DFT results

r2SCAN run on GdCoOsSi2 (space group I-4m2, no. 119) finished: states at the Fermi level = 0.37 per eV per atom
r²SCAN+rVV10 run on BaSr2MnSe4 (space group Cmcm, no. 63) finished: field gradient Vzz (Ba) = -2.79 ×10²¹ V/m², field gradient's asymmetry (Ba) = 0.88, quadrupole coupling size (Ba) = 15.9 MHz, highest NQR line (Ba) = 8.92 MHz, field gradient Vzz (Sr) = 2.33 ×10²¹ V/m², field gradient's asymmetry (Sr) = 0.16
r²SCAN+rVV10 run on Y4Sb3S (space group Cmmm, no. 65) finished: absorption of a small sphere in water (400 to 700 nm) = 12 μm²/μm³, absorption of a small sphere in water (700 to 1350 nm) = 6.7 μm²/μm³
r2SCAN run on Co2ZnAl3 (space group P4/mmm, no. 123) finished: elastic constant (C11) = 227 GPa, elastic constant (C12) = 105 GPa, elastic constant (C13) = 106 GPa, elastic constant (C33) = 186 GPa, elastic constant (C44) = 115 GPa, elastic constant (C66) = 107 GPa
r²SCAN+rVV10 shifted to the HSE06 gap run on Sr2MgSb2 (space group Cmc21, no. 36) finished: computed onset above band gap = 0.39 eV, onset of direct absorption at 10 per μm = 2.43 eV, direct absorption at 589 nm = 2.8 per μm, efficiency of an ideal solar cell 0.5 μm thick by direct absorption = 20.4 %
r2SCAN run on BaSrZn2 (space group P4/mmm, no. 123) finished: plasma frequency = 4.49 eV, rms Fermi velocity = 6.07 ×10⁵ m/s, resistivity times mean free path = 15.7 ×10⁻¹⁶ Ω m², lowest plasma frequency = 4.34 eV, highest plasma frequency = 4.78 eV, resistivity times mean free path along best axis = 14.2 ×10⁻¹⁶ Ω m²
r2SCAN run on W4Rh5Zn (space group P4/mmm, no. 123) finished: reflectance (450 nm) = 60 %, reflectance (550 nm) = 62 %, reflectance (633 nm) = 62 %, reflectance (650 nm) = 62 %
r²SCAN+U run on Ba2La3Cu2CmO10 (space group Amm2, no. 38) finished: volume = 15 Å³ per atom